First-principles data

Formula	Symmetry	Theory	Result
Ta6MoW4Ir	Imm2	r²SCAN	density 17.56 g/cm³; mean distance to the nearest neighbour 2.778 Å; lattice constant a 4.551 Å; lattice constant b 6.429 Å; lattice constant c 13.64 Å; mean distance from the Ir site to its 8 nearest neighbours 2.795 Å
Hg4Sn4S2Te5Se	P2/m	r²SCAN	density 7.766 g/cm³; mean distance to the nearest neighbour 2.965 Å; lattice constant a 7.390 Å; lattice constant b 4.284 Å; lattice constant c 14.14 Å; β of the conventional cell 100.5 °